Computed values

Compound & Symmetry & Case & Theory & Remark & Maximum zone-center phonon frequency (no LO-TO splitting) [1/cm] \\
\hline
AlGaRh$_{2}$Zr$_{2}$ & P$\bar{6}$m2 & - & HSE06 hybrid DFT & without LO-TO splitting & 319 \\
WScN$_{3}$ & R3c & - & DFT (PBEsol) & without LO-TO splitting & 947 \\
TiSe & P6$_{3}$/mmc & lattice fixed to that of TiPo & DFT (PBEsol) & without LO-TO splitting & 127 \\
Sc4Ta2O11 & P-1 & - & SevenNet-l3i5 (machine-learned potential) & without LO-TO splitting & 795 \\
Ba6Pd5O15 & R32 & - & PET-OMat-S (machine-learned potential) & without LO-TO splitting & 565 \\
YbB$_{12}$ & Fm$\bar{3}$m & lattice fixed to that of PuB$_{12}$ & DFT (PBEsol) & without LO-TO splitting & 1063 \\
Cd$_{4}$SSe$_{2}$Te & P$\bar{4}$m2 & - & Stillinger-Weber (force field) & without LO-TO splitting & 364 \\
Au$_{2}$SrB$_{2}$ & Fddd & - & PET-OMat-S (machine-learned potential) & doubtful: it relaxed to a cell whose proportions differ from the given one's by over 8%; without LO-TO splitting & 494 \\
Sn$_{3}$Co$_{2}$ & C2/m & - & PET-OMat-S (machine-learned potential) & without LO-TO splitting & 274 \\
Ni$_{7}$Ir$_{5}$ & P3m1 & - & SevenNet-0 (machine-learned potential) & without LO-TO splitting & 266 \\
ZrSiTe & - & 2D form & CHGNet 0.3.0 (machine-learned potential) & without LO-TO splitting & 355 \\
C$_{14}$H$_{8}$N$_{2}$ & P2$_{1}$ & - & rVV10 & doubtful: this method may have relaxed the cell to another structure than the given one; without LO-TO splitting & 3151 \\
NiAlPt & P3m1 & - & SevenNet-0 (machine-learned potential) & without LO-TO splitting & 413 \\
TaLiTe$_{2}$ & P6$_{3}$/mmc & - & r2SCAN meta-GGA & without LO-TO splitting & 342 \\
CdAu$_{2}$SiSe$_{4}$ & I$\bar{4}$2m & - & DFT (PBEsol) & without LO-TO splitting & 376 \\
Sn$_{2}$ZrTe$_{6}$ & P$\bar{3}$m1 & - & rev-vdW-DF2 & without LO-TO splitting & 201 \\
Pd$_{4}$W & I4/m & - & SevenNet-l3i5 (machine-learned potential) & without LO-TO splitting & 192 \\
Ca2ScVO6 & P4/mmm & - & PET-OMat-S (machine-learned potential) & without LO-TO splitting & 789 \\
Sc$_{4}$YN$_{5}$ & R$\bar{3}$m & - & DFT (PBEsol) & without LO-TO splitting & 623 \\
In$_{2}$AuNi$_{2}$ & P3m1 & - & HSE06 hybrid DFT & without LO-TO splitting & 226 \\
Pd$_{2}$Pt$_{5}$Hg & I4/mmm & - & MACE-MPA-0 (machine-learned potential) & without LO-TO splitting & 183 \\
HgMn$_{2}$MgSTe$_{3}$ & Pm & - & PET-OMat-S (machine-learned potential) & not the ground state; without LO-TO splitting & 310 \\
Pb$_{3}$PdBa & I4mm & - & PET-OMat-S (machine-learned potential) & without LO-TO splitting & 139 \\
Mn7S2Te5 & R3m & - & MACE-MPA-0 (machine-learned potential) & without LO-TO splitting & 278 \\
MoIrCo3Ni3 & P-4m2 & - & MACE-MPA-0 (machine-learned potential) & without LO-TO splitting & 211 \\
GaTi$_{4}$C$_{2}$Se & P$\bar{6}$m2 & - & HSE06 hybrid DFT & without LO-TO splitting & 637 \\
Co$_{2}$RuNb & I4/mmm & - & SevenNet-0 (machine-learned potential) & doubtful: it relaxed to a cell whose proportions differ from the given one's by over 8%; without LO-TO splitting & 204 \\
Cr2NiSn3 & Cmmm & - & DFT (PBEsol) & without LO-TO splitting & 280 \\
Li$_{4}$NI & P4/nmm & - & DFT-LDA & without LO-TO splitting & 715 \\
C$_{2}$H$_{3}$AuClN & P2$_{1}$/m & P = 0.5 GPa & rVV10 & without LO-TO splitting & 3026 \\
Cu$_{2}$Rh$_{4}$Sc$_{2}$B & I4/mmm & - & DFT (PBEsol) & without LO-TO splitting & 623 \\
InTlSc$_{2}$Se$_{4}$ & P2/m & - & PET-MAD-S 1.6 (machine-learned potential) & without LO-TO splitting & 269 \\